Computed values

amorphous indium gallium zinc oxide with an atomic ratio of In:Ga:Zn = 1:1:4, O atom (bonded to 1 In, 1 Ga and 1 Zn; 2.80 Å from the defect) at an O vacancy holding one H (charge -1; as H on metal; the missing O was bonded to 2 Ga and 1 Zn; nearest metals Ga at 1.8 Å, Zn at 1.9 Å, Ga at 2.7 Å, Ga at 3.1 Å and Ga at 3.4 Å) by r2SCAN (remark: such values missed their lab check; a learned potential made the glass; it may ionize in a larger cell; metals trap two of the electrons, and in HSE06 such forms are almost never as stable as charge +1) -> ¹⁷O quadrupolar coupling constant C_Q 5.32 MHz, asymmetry ηQ of the quadrupole coupling tensor 0.41
originally unterminated anatase TiO2(101) in which 5.2 oxygen atoms per nm² have each been exchanged for 2 fluorine, cell area 1.16 nm² by r2SCAN+rVV10 -> highest occupied energy level of the slab with respect to vacuum -9.56 eV, vacuum-aligned CBM energy of the slab -6.83 eV
amorphous indium gallium zinc oxide with an atomic ratio of In:Ga:Zn = 5:1:6, O atom (bonded to 3 In and 1 Ga; 3.90 Å from the defect) at interstitial H (charge +1; as a hydroxyl; nearest metals Zn at 2.4 Å, Zn at 2.5 Å, In at 2.5 Å, Zn at 2.5 Å and Ga at 2.6 Å) by HSE06 on r2SCAN geometries (remark: such values missed their lab check; a learned potential made the glass) -> ¹⁷O quadrupolar coupling constant C_Q 2.57 MHz
vacant O site in low-density amorphous InGaZnO4 (mass density 5.24 g/cm³), 168-atom model no. 4 by HSE06 (remark: a learned potential made the glass; not checked against measurements) -> migration energy for long-range transport measured from the global-minimum site, charge state +2 1.77 eV
transition state of the gas-phase oxygen transfer Ru(C2H5)Cp(CO) + N2O → RuO(C2H5)Cp(CO) + N2, singlet PES by ωB97X-D3(BJ) -> unsigned imaginary frequency νi 915 1/cm, Ru–N bond length (additional bond between the reactants) 3.08 Å, Mayer bond order (MBO) of the additional Ru–N bond linking the reactants 0.15, q_Hirshfeld (first reactant fragment) 0.04 e
β-silicon nitride (P63/m), Ge-on-N substitution (GeN), 3-fold Si-coordinated N site, mean distance 1.74 Å, total magnetic moment 0 μB for q = +3 and 1 μB for q = +2, metastable configuration for q = +2 by HISS (remark: it has rearranged away from the named sites; one charge is never the lowest (negative U)) -> mass-weighted structural difference ΔQ = (Σ mi ΔR_i²)^½ between charge states +3 and +2 4.73 amu^½ Å, maximum displacement of any atom between the q = +3 and q = +2 geometries 0.51 Å
ReHfSi (P-62m), relaxed using the r2SCAN functional by LAK + Boltzmann transport with a constant mean free path (remark: not checked against measurements) -> transverse orbital magnetoresistance ratio averaged over three axes for field times mean free path of 100 T nm 1.0 %, transverse orbital magnetoresistance ratio averaged over three axes for field times mean free path of 1000 T nm 32 %, orbital Δρ/ρ (B ∥ I, three-axis average, Bℓ = 100 T nm) 0.64 %, orbital Δρ/ρ (B ∥ I, three-axis average, Bℓ = 1000 T nm) 13 %
IrCp(CO)2 adsorbed on Si-terminated IrSi(011) (axes b < a < c) by rev-vdW-DF2 (remark: this method missed its lab check on binding energies) -> harmonic-oscillator adsorption free energy at 10 Pa, 200 °C -0.75 eV, harmonic-oscillator adsorption free energy at 10 Pa, 300 °C -0.44 eV, harmonic-oscillator adsorption free energy at 10 Pa, 400 °C -0.14 eV
initially clean wurtzite ZnO(10-10) surface after adsorption of 11.9 H atoms per nm², removal of one surface atom as H2O(g), cell area 1.34 nm² by r2SCAN+rVV10 (remark: not checked against measurements; an upper bound) -> E_removal (easiest site found, any ligands from the surface) 1.79 eV
TiB (Pnma) by r2SCAN+rVV10//rev-vdW-DF2 (remark: not checked against measurements) -> heat of formation -0.92 eV/atom; vs observed: formation enthalpy = -160.25 kJ/mol (298 K)
surface-bound SiH2F on silicon-terminated NiSi2(111) by optB88-vdW//rev-vdW-DF2 (remark: the same calculation in rev-vdW-DF2 missed its lab check) -> formation energy relative to HF(g), SiH4(g) and H2(g) -1.82 eV
free-standing (101) slab of tetragonal (P42/nmc) HfO2 with 6 cation layers, indexed with a = 3.6 Å, b = 3.6 Å, c = 5.2 Å, no adsorbates, Dy-doped in the second cation layer, 2 Dy on Hf sites and 1 O vacancy per 45 Å² cell by LDA on r2SCAN+rVV10 geometries (remark: not checked against measurements; the doped film is only metastable) -> solution energy (taking up bixbyite Dy2O3 and giving off monoclinic HfO2) -0.732 eV per Dy, dopant-induced shift in the vacuum-level step ΔE_vac (dopant side minus far side) -1.03 eV
a-SiO2 with a surface OH coverage of 4.1 per nm², reaction O-H* + Ru(chd)(CO)3 → O-Ru(CO)3(chd·H)* (Ru(chd)(CO)3 = tricarbonyl(1,3-cyclohexadiene)ruthenium) at a full inhibitor layer of acetic acid (bound by AcOH + OH* → C2H3O2* + H2O; 3.4 per nm²), supercell area 1.45 nm², p_gas = 10 Pa by transition-state theory on ωB97M-V//r2SCAN+rVV10 (remark: not checked against measurements; one patch of a glass that a learned potential made; the slab has a lower form; with estimated vibrations) -> log10 k_fwd (k_fwd in s⁻¹, adsorbed reactant) at 250 °C -18.6
an intermediate of the gas-phase ligand exchange MoO2Cl2 + AlI3 → MoO2ClI + AlClI2, singlet, with both the old and the new bonds by PBE0-D3(BJ)//ωB97X-D3(BJ) (remark: not checked against measurements) -> H − H(separated reactants) at 298 K -51.4 kJ mol⁻¹
perovskite BaTiO3 with 1 Hf for Ti in 8 formula units, stress-free, space group R3m by r2SCAN+rVV10 (remark: not checked against measurements) -> average length of the bonds to barium 2.845 Å, shortest Ba–X bond (X = any bonded atom) 2.765 Å, effective coordination number (ECoN) of Ba 11.9, maximum atomic displacement of Ba relative to its ideal position 0.12 Å, average length of the bonds to titanium 1.946 Å, shortest Ti–X bond (X = any bonded atom) 1.861 Å
splitting of a free SO(OH) molecule into neutral S(OH) and O fragments by CCSD(T)//ωB97X-D3(BJ) (remark: not checked against measurements) -> BDE at 0 K 4.87 eV
Cu2O (Pn-3m), interstitial Co, with the pure elements as reservoirs by r2SCAN with HSE06 band edges (remark: a lower state may be missing; not checked against measurements) -> formation energy with the Fermi level at midgap 2.18 eV, most stable charge state with the Fermi level at midgap 1 e
In2O3 (amorphous), In atom (bonded to 5 O; 3.74 Å from the defect) at an O vacancy holding one H (charge +1; as H on metal; the missing O was bonded to 3 In; nearest metals In at 1.9 Å, In at 2.3 Å, In at 2.4 Å, In at 3.4 Å and In at 4.0 Å) by r2SCAN (remark: such values missed their lab check, which had only other elements; a learned potential made the glass) -> ¹¹⁵In C_Q -87 MHz, asymmetry ηQ of the quadrupole coupling tensor 0.54
wurtzite AlN (P63mc), H migration by the interstitial mechanism, path: the lowest for long-range travel along one line, charge -1 by PBEsol (remark: not checked against measurements) -> migration barrier Em 1.67 eV, activation volume for migration (positive when the barrier increases with pressure) 0.4 Å^3, ∂Em/∂ε_biax in the (001) plane, tensile strain positive -191 meV/%, strain derivative of the migration barrier for uniaxial stress along [100] (tensile strain positive) -67 meV/%
Ir (Fm-3m), in uniaxial strain normal to (100), lateral lattice held by r2SCAN (remark: past the first instability in r2SCAN) -> in-plane normal stress along [010] at maximum stress (tension positive) 27.0 GPa, in-plane normal stress perpendicular to [010] at maximum stress (tension positive) 27.0 GPa, min. Ir-Ir distance at max. stress (neighbors defined at zero strain) 2.72 Å, length of the longest original Ir–Ir bond at the stress maximum 3.02 Å
intermediate in the aqueous oxidation of the Si-Ge bond of Si(GeH3)(OH)2-GeH3 (a cluster model of SiGe) by HOCl, 3 further explicit waters, etchant at 1 mol/L, multistep oxidation; at this point: adduct by B3LYP-D4/C-PCM -> internuclear distance of the scissile Si–Ge bond to the leaving group 2.436 Å
clean Si(100)-p(2×2) with buckled dimers, surface Si atom (bonded to H and 3 Si, and to Al of the adsorbate; 0.4 Å below the adsorbate-free surface's top heavy atom) beside intact adsorbed AlHMe2, coverage = 0.85/nm2 by r2SCAN+rVV10 (remark: at best metastable, as a reacted form is lower) -> r(Si-H) 1.61 Å, smallest bond length d(Si–Si) 2.37 Å, longest Si-Si bond distance 2.47 Å, interatomic distance of the Si-Al bond (substrate to adsorbate) 2.65 Å
Rh (rhodium) (Fm-3m), C interstitial defect (C(i)), C at the most stable site, with 6 Rh neighbors, diamond reference by RPBE on rescaled r2SCAN geometries (remark: the same calculation in r2SCAN missed its lab check on heats of solution) -> E_sol (no ZPE) 0.77 eV
clean monoclinic ZrO2(-111) slab, F atom (in C4F4; bonded to C, and to Zr of the surface) of reacted hexafluorobutadiene (split into C4F4 (on O and Zr) and 2 × F (on Zr)), coverage = 0.75/nm2 by HSE06 ΔSCF on r2SCAN+rVV10 geometries (remark: its lab check passed, but had no case like this; other products may be lower) -> F 1s core ionization energy (relative to the vacuum level of the surface with no adsorbate, calibrated using one experimental peak) 691.61 eV